[DFT (r2SCAN)] Ag6PtF12 [R-3], (10-11) surface, ending in F over AgF: isotropic part of the surface stress tensor (positive for tension) = -0.1 N/m
[DFT (r2SCAN)] (0 0 1) La3AsO3 surface [C2/m], outermost layer O, subsurface La: occupied surface-state level above the bulk VBM = 0.52 eV, energy of the lowest unoccupied surface state below the CBM = 0.27 eV, isotropic part of the surface stress tensor (positive for tension) = -0.2 N/m